Calculated properties

Q: What does SCAN give for CaPbC4N4S4 (space group C2) (remark: doubtful: it includes the strain energy of another functional's geometry)?
A: The E_f is -0.3 eV/atom.

Task: estimate the MACE-MPA-0 (machine-learned potential) result for RbBeAs (space group P-6m2).
Answer: E_f -0.3 eV/atom

Q: What does HSE06 give for MgBi2O6 (space group C2/m)?
A: The theoretical direct band gap is 1.654 eV.
Experimentally, MgBi2O6 (P42/mnm) has an optical gap of 1.8 eV (diffuse reflectance).

Q: What does PBEsol give for tetragonal AuCuSn (space group I4/mmm, No. 139)?
A: The atomic volume is 18 Å^3/atom.

Task: estimate the GW (G0W0 from r²SCAN) result for rhombohedral SnZrCl₆ (space group R3̄, No. 148).
Answer: theoretical direct band gap 4.077 eV

Task: estimate the PBEsol result for monoclinic Ba₄Cd₂BiAs₃ (space group Cm, No. 8).
Answer: v_t (polycrystal) 1.847 km/s and θ_D^el 190.5 K

Q: What does LDA give for tetragonal RbAlF₄ (rubidium tetrafluoroaluminate) (space group P4/mmm, No. 123) (remark: without LO-TO splitting)?
A: The highest optical phonon frequency at Γ is 683 1/cm.

Q: What does PBEsol give for tetragonal LuZrTi₂P₂ (space group I4mm, No. 107) (+1.5% (001) biaxial strain)?
A: The electronic DOS in a window of about ±0.2 eV centered on the Fermi energy is 0.772 states/eV per atom, the elastic strain energy is 6.593 meV per atom and the half-trace of the in-plane stress tensor (compression negative) is 4.071 GPa.

Task: estimate the PET-MAD-S 1.6 (machine-learned potential) result for tetragonal Mg₄GeS₅ (space group I4, No. 79).
Answer: E_f -1.4 eV/atom

Task: estimate the r²SCAN+D3(BJ)-ATM result for TaSi5C6 (space group P3m1).
Answer: atomic volume 11 Å^3/atom

Q: What does vdW-DF3-opt1 give for monoclinic KNa₂POS₃ (space group Cm, No. 8) (+1.5% (001) biaxial strain)?
A: The theoretical direct band gap is 3.152 eV.

Q: What does PBEsol give for AlAsO4 (space group I41/amd) (remark: doubtful)?
A: The orientationally averaged effective hole mass (harmonic average) is 1.635 m_0.

Q: What does PBEsol give for rhombohedral Pd₃Si₂ (space group R3̄m, No. 166) (-1.2% (0001) biaxial strain) (remark: without LO-TO splitting)?
A: The highest optical phonon frequency at Γ is 392 1/cm.

Q: What does rVV10 give for rhombohedral AsScSeTe₂ (space group R3̄m, No. 166) (remark: doubtful: the gap is so narrow that the bands may be inverted)?
A: The electron effective mass is 0.07 m_0.

Task: estimate the HSE06 result for RbK3I4Br2Cl2 (space group P1).
Answer: theoretical bandgap 2.9 eV

Q: What does PBEsol give for tetragonal MgLaGe₂ (space group P4/mmm, No. 123)?
A: The E_f is -0.5 eV/atom.